DFT results

Calculations on Au<sub>4</sub>Cu (space group R-3m, rhombohedral) with EAM (force field) yield an atomic volume of 15.7 A^3/atom. With SevenNet-l3i5 (machine-learned potential), we obtain for zinc-blende beryllium telluride an atomic volume of 22.8 A^3/atom.